Simulation summary

MACE-MPA-0 (machine-learned potential) gives Sb substituting for Mg in MgCN2 (P63/mmc) (1 in 18) an energy of substitution of 3.52 eV.

r2SCAN meta-GGA predicts that Si substituting for Pt (SiPt) in fluorite-type platinum dialuminide (Fm3̄m) (1/8 substitution) has an energy of substitution of 2.05 eV.

HSE06 hybrid DFT gives I substituting for Te in HfTeH2 (R3m) (1 in 16) (remark: doubtful) an energy of substitution of 1.36 eV.

r2SCAN+D3(BJ) predicts that S substituting for I (SI) in gold monoiodide (Cmme) (1/16 substitution) has an energy of substitution of 1.13 eV.

r2SCAN meta-GGA gives P substituting for As (PAs) in La₄BiAs₂ (P2₁/m) (1/8 substitution) an energy of substitution of -0.06 eV.

HSE06 hybrid DFT predicts that Nb substituting for Ta (NbTa) (8-fold site) in TaMo (I4/mmm) (1/16 substitution) has an energy of substitution of 0.10 eV.

DFT (PBEsol) predicts that Sb substituting for Se (SbSe) (next to 2 Bi, 1 La and 3 Li) in Li₂LaBiSe₄ (P2/m) (1/16 substitution) has an energy of substitution of 2.19 eV.

HSE06+D3(BJ) predicts that Al substituting for Cu (AlCu) in orthorhombic copper germanate (1/8 substitution) (remark: not the ground state; doubtful: it includes the strain energy of another functional's geometry) has an energy of substitution of -3.92 eV.

r2SCAN+SOC predicts that In substituting for Sn (InSn) in ordered Sn₀.₂Ge₀.₈ (I4₁/a) (1/6 substitution) has an energy of substitution of 0.26 eV.

r2SCAN+D3(BJ)-ATM predicts that Cl substituting for Br (ClBr) in Ba₃InSe₄Br (Fmmm) (1/4 substitution) has an energy of substitution of -0.39 eV.

vdW-DF3-opt1 predicts that Cu substituting for Pd (CuPd) in Mg₄Pd₃ (R3̄) (1/12 substitution) (remark: doubtful: it includes the strain energy of another functional's geometry) has an energy of substitution of 1.29 eV.

DFT (PBEsol) predicts that B substituting for Si (BSi) (site 1 of 6) in SnSi₆C₄Ge₃ (P1) (1/18 substitution) has an energy of substitution of 1.37 eV.

MACE-MPA-0 (machine-learned potential) predicts that Hf substituting for Zr (HfZr) in hexagonal zirconium monophosphide (1/16 substitution) has an energy of substitution of 0.22 eV.

HSE06 hybrid DFT predicts that Ga substituting for Pt (GaPt) in Y₄PtAl₃ (Pmm2) (1/4 substitution) has an energy of substitution of 1.41 eV.

SevenNet-l3i5 (machine-learned potential) gives Nb substituting for Hf (site 2 of 2) in Hf4GaSnN2 (P-6m2) (1 in 16) an energy of substitution of 0.87 eV.

r2SCAN meta-GGA gives V substituting for W (site 3 of 3) in Ti5W3C4 (R3m) (1 in 12) an energy of substitution of -0.54 eV.

r2SCAN meta-GGA predicts that Se substituting for P (SeP) in Y₂Rh₅P₂ (P4/mmm) (1/8 substitution) has an energy of substitution of 1.27 eV.

PET-OMat-S (machine-learned potential) predicts that As substituting for Ag in AgAlS2 (P3m1) (1 in 9) has an energy of substitution of 1.18 eV.

DFT-LDA predicts that Li substituting for Co in B2 CoAl (Pm-3m) (1 in 16) (remark: doubtful: it includes the strain energy of another functional's geometry) has an energy of substitution of 1.15 eV.

DFT-LDA gives Co substituting for Ni (CoNi) in NiAl₇ (Fm3̄m) (1/4 substitution) an energy of substitution of 0.23 eV.

HSE06+D3(BJ) gives Sb substituting for Se (SbSe) (next to 3 Hf) in HfZrSe₂Te₂ (P3̄m1) (1/16 substitution) (remark: doubtful: it includes the strain energy of another functional's geometry) an energy of substitution of 2.45 eV.

HSE06+D3(BJ) gives La substituting for Hf (LaHf) (site 2 of 2) in Hf₂TaSnS₈ (P3m1) (1/8 substitution) an energy of substitution of 2.09 eV.

r2SCAN+SOC gives Ti substituting for vanadium (Ti_{V}) in VNi₂Si₃ (P4̄m2) (1/4 substitution) (remark: doubtful: it includes the strain energy of another functional's geometry) an energy of substitution of -1.06 eV.

SevenNet-0 (machine-learned potential) predicts that Ti substituting for Ta in Ta4CuGa (P4/mcc) (1 in 16) has an energy of substitution of -0.22 eV.